CoPt2 [I4/mmm, No. 139] by r²SCAN with spin–orbit coupling → magnetocrystalline anisotropy constant -1.58 MJ/m³, magnetocrystalline anisotropy (MCA) -0.41 meV per magnetic atom
Ca2AuSn [Amm2] by r²SCAN → Vzz(Au) 38.1 ×10²¹ V/m², Au quadrupolar asymmetry parameter ηQ 0.00, Au quadrupolar coupling magnitude 503 MHz, highest-frequency Au NQR line 252 MHz
KYBeF6 [P21/m, No. 11], 300 K by r²SCAN → 50% quantile of the κL-weighted phonon frequency distribution 69 cm⁻¹
K2MnCl2F2 [I4/mmm, No. 139] by r²SCAN with spin–orbit coupling → magnetocrystalline anisotropy constant -0.049 MJ/m³, magnetocrystalline anisotropy (MCA) -0.044 meV per magnetic atom
Si, pair made of a substitutional indium impurity and a substitutional tin impurity by r²SCAN → acceptor ionization energy (−/0) 0.21 eV
Au(001)–KBr(001) (rock salt structure) interface by r²SCAN+rVV10 → metal–substrate distance 3.01 angstrom
monolayer PbI2 stacked on monolayer HfNCl by HSE06 with a spin-orbit shift → computed energy gap of HfNCl 3.373 eV, computed energy gap of PbI2 2.450 eV
ZrVTe4 [P2/m, No. 10] by r²SCAN with spin–orbit coupling → magnetocrystalline anisotropy constant 0.069 MJ/m³, magnetocrystalline anisotropy (MCA) 0.073 meV per magnetic atom